{"formula": "TiGeO4", "sg": "No. 65", "case": "temperature: 300", "xc": "HSE06", "κL along the highest-κL direction (BTE, HSE06, 300 K) [W/m·K]": 26.87, "average isotopically pure lattice thermal conductivity at 300 K (BTE, HSE06) [W/m·K]": 19.34, "relative weight of the four-phonon channel in the scattering of phonons that carry heat, from HSE06-based Boltzmann transport at 300 K [%]": 6.8, "phonon mean free path at 50% cumulative lattice thermal conductivity at 300 K (BTE, HSE06) [nm]": 25.2, "HSE06 lattice thermal conductivity in the a direction at 300 K from the phonon BTE [W/m·K]": 14.15, "lattice thermal conductivity along the b axis at 300 K from the Boltzmann transport equation with HSE06 [W/m·K]": 16.13}
{"formula": "BaAl2Sb2O7", "sg": "No. 155", "xc": "HSE06", "calculated Eg (direct) [eV]": 4.78, "calculated band gap in the presence of spin-orbit coupling [eV]": 4.48, "volumetric mass density [g/cc]": 4.37, "energy relative to competing phases [meV/atom]": -10}
{"formula": "Y4Sb3Te", "sg": "No. 47", "xc": "r²SCAN+rVV10", "polarised reflectance contrast ΔR at 633 nm [points]": 2, "a* − b*": -2.2}
{"formula": "barium ferrate", "sg": "No. 88", "case": "(112)-oriented surface", "xc": "r²SCAN", "ionization energy [eV]": 6.23}
{"formula": "TaIBr4", "sg": "No. 2", "xc": "r²SCAN", "heat of formation [eV atom⁻¹]": -0.97}
{"formula": "Ca3SnTe4", "sg": "No. 166", "case": "(01-18)-oriented surface", "xc": "r²SCAN+rVV10", "specific surface energy [J/m^2]": 0.41}
{"formula": "Sn6SiO8", "sg": "No. 216", "xc": "r²SCANh", "calculated band-gap energy [eV]": 2.28}
{"formula": "Cu2In2Se3S", "sg": "No. 5", "xc": "r²SCAN", "modulus of rigidity [GPa]": 24, "E [GPa]": 65}